First-principles data

## diffusion of the pair of substitutional Cu and a vacancy on Ta sites along the (10-13) twin boundary in WC-type TaN
PBEsol results
remark: not checked against measurements; not relaxed in its magnetic state
segregation energy from the same defect in bulk TaN (negative if bound): -3.22 eV